DFT results

β-Si₃N₄, Hᵢ-C_Si pair, spin-polarized, total moment 1 μB at charge state 0 and 0 μB at charge state -1, not the lowest-energy structure but a metastable one at charge state -1
functional: hybrid DFT (HSE06)
remark: one charge is never the lowest (negative U); it has rearranged away from the named sites; such barriers missed their lab check, and real ones can be far lower
Marcus capture barrier (hole capture at charge -1): 1.46 eV

monoclinic Ga₂O₃, Li_Ga, Ga site with 6 O ligands, mean bond length 2.00 Å, net spin moment 1 μB when the charge is -1 and 0 μB when it is -2, metastable geometry at charge -1
functional: HISS
remark: the host also self-traps holes; such barriers missed their lab check, and real ones can be far lower
Marcus capture barrier (hole capture at charge -2): 0.07 eV

wurtzite GaN (P63mc), interstitial Ti, net spin 0 μB at charge +4 and 1 μB at charge +3
functional: DD-r2SCAN
remark: an unsure charge correction; such barriers missed their lab check, and real ones can be far lower
Marcus capture barrier (electron capture at charge +4): 1.53 eV
classical capture barrier from the configuration-coordinate curves (hole capture at charge +3): 0.01 eV
Marcus capture barrier (hole capture at charge +3): 0.00 eV

4H-SiC (P6₃mc, hexagonal), Nb_Si, at the k site of Si, total magnetic moment 0 μ_B for q = +1 and 1 μ_B for q = 0
functional: HISS
remark: such barriers missed their lab check, and real ones can be far lower
Marcus capture barrier (electron capture at charge +1): 0.64 eV
classical capture barrier from the configuration-coordinate curves (hole capture at charge 0): 2.30 eV
Marcus capture barrier (hole capture at charge 0): 2.27 eV

HfZrO4 (Pc), W on Hf's site, net spin 2 μB at charge -2 and 1 μB at charge -3
functional: hybrid DFT (HSE06)
remark: one charge is never the lowest (negative U); from an extrapolated curve; such barriers missed their lab check, and real ones can be far lower
Marcus capture barrier (electron capture at charge -2): 0.09 eV

zincblende SiGe, Siᵢ, ordered alloy, total magnetic moment 1 μB for q = +1 and 0 μB for q = 0
functional: hybrid DFT (HSE06)
remark: one charge is never the lowest (negative U); one vibration describes it poorly; such barriers missed their lab check, and real ones can be far lower
Marcus capture barrier (electron capture at charge +1): 0.30 eV
classical capture barrier from the configuration-coordinate curves (hole capture at charge 0): 0.05 eV
Marcus capture barrier (hole capture at charge 0): 0.04 eV

zinc-blende GaAs (F-43m), interstitial Ir, net spin 2 μB at charge +1 and 1 μB at charge 0, in a metastable form at charge +1
functional: DD-r2SCAN
remark: the spin is unsure; other motions may carry the capture; such barriers missed their lab check, and real ones can be far lower
Marcus capture barrier (electron capture at charge +1): 0.47 eV

diamond cubic Si (Fd-3m), vacancy of Si next to interstitial Li, net spin 2 μB at charge +1 and 3 μB at charge 0
functional: DD-r2SCAN
remark: the spin is unsure; such barriers missed their lab check, and real ones can be far lower
Marcus capture barrier (electron capture at charge +1): 1.24 eV
Marcus capture barrier (hole capture at charge 0): 0.00 eV

diamond-cubic Ge (Fd3̄m, cubic), Si_Ge-N_Ge pair, N↑ − N↓ equivalent to 1 μB at q = 0 and 0 μB at q = -1
functional: DD-r2SCAN
remark: the carrier changes its orbital on the way; such barriers missed their lab check, and real ones can be far lower
Marcus capture barrier (electron capture at charge 0): 0.02 eV
Marcus capture barrier (hole capture at charge -1): 0.00 eV

monoclinic HfO₂, C_O, O site with 3 Hf ligands, mean bond length 2.08 Å, net spin moment 1 μB when the charge is +1 and 0 μB when it is 0, metastable geometry at charge 0
functional: HISS
remark: it has rearranged away from the named sites; one charge is never the lowest (negative U); the carrier changes its orbital on the way; the host also self-traps holes; such barriers missed their lab check, and real ones can be far lower
Marcus capture barrier (hole capture at charge 0): 1.14 eV

α-quartz SiO₂, V_O-B_Si pair, spin-polarized, total moment 0 μB at charge state +1 and 1 μB at charge state 0, not the lowest-energy structure but a metastable one at charge state 0
functional: DD-r2SCAN
remark: other motions may carry the capture; one vibration describes it poorly; from an extrapolated curve; such barriers missed their lab check, and real ones can be far lower
Marcus capture barrier (hole capture at charge 0): 0.70 eV

hexagonal La2O3 (P-3m1), vacancy of O, on the O site with 6 La neighbours at a mean 2.73 Å, net spin 0 μB at charge +2 and 1 μB at charge +1, in a metastable form at charge +2
functional: DD-r2SCAN
remark: the host also self-traps holes; such barriers missed their lab check, and real ones can be far lower
Marcus capture barrier (hole capture at charge +1): 1.62 eV

ZnGaInO₄ (P2/m, monoclinic), Rh_Ga, ordered-cation model, N↑ − N↓ equivalent to 0 μB at q = +2 and 1 μB at q = +1
functional: DFT (r2SCAN)
remark: a lower electronic state was found; one charge would lose its carrier to a band; such barriers missed their lab check, and real ones can be far lower
Marcus capture barrier (electron capture at charge +2): 0.32 eV
classical capture barrier from the configuration-coordinate curves (hole capture at charge +1): 0.22 eV
Marcus capture barrier (hole capture at charge +1): 0.22 eV

monoclinic ZrO₂, Te_O, O sublattice position coordinated by 4 Zr atoms, mean separation 2.21 Å, total spin magnetization 0 μB (charge state +4), 1 μB (charge state +3)
functional: DFT (r2SCAN)
remark: it has rearranged away from the named sites; one charge is never the lowest (negative U); such barriers missed their lab check, and real ones can be far lower
Marcus capture barrier (electron capture at charge +4): 0.07 eV

wurtzite AlN (P6₃mc, hexagonal), V_Al-Be_Al pair, N↑ − N↓ equivalent to 0 μB at q = 0 and 1 μB at q = -1
functional: DD-r2SCAN
remark: the spin is unsure; may be a broken-symmetry spin state; such barriers missed their lab check, and real ones can be far lower
Marcus capture barrier (hole capture at charge -1): 0.66 eV

alpha-Al₂O₃ (R3̄c, rhombohedral), Cᵢ, spin-polarized, total moment 0 μB at charge state +4 and 1 μB at charge state +3, not the lowest-energy structure but a metastable one at charge state +4
functional: HISS
remark: the same atoms are lower as another defect; an unsure charge correction; other motions may carry the capture; such barriers missed their lab check, and real ones can be far lower
Marcus capture barrier (electron capture at charge +4): 2.24 eV

bixbyite In₂O₃ (Ia3̄, cubic), Cr_In, In sublattice position coordinated by 6 O atoms, mean separation 2.19 Å, total spin magnetization 1 μB (charge state +2), 2 μB (charge state +1)
functional: DFT (r2SCAN)
remark: the host also self-traps holes; from an extrapolated curve; such barriers missed their lab check, and real ones can be far lower
Marcus capture barrier (hole capture at charge +1): 0.09 eV